{"formula": "Li3Sb2Sm", "sg": "P-3m1", "case": "Sb_i", "xc": "HSE06", "remark": "further charges may be stable; 4f levels left out", "charge-state transition level (0/−) referenced to the VBM [eV]": 0.00, "charge-state transition level (0/−) under the CBM [eV]": 0.07}
{"formula": "orthorhombic-I hafnium oxide", "case": "O_i", "xc": "r²SCAN with HSE06 band edges", "charge-state transition level (2+/+) referenced to the VBM [eV]": 0.70, "charge-state transition level (2+/+) under the CBM [eV]": 5.27, "charge-state transition level (+/0) referenced to the VBM [eV]": 0.95, "charge-state transition level (+/0) under the CBM [eV]": 5.02, "charge-state transition level (0/2−) referenced to the VBM [eV]": 2.41, "charge-state transition level (0/2−) under the CBM [eV]": 3.56}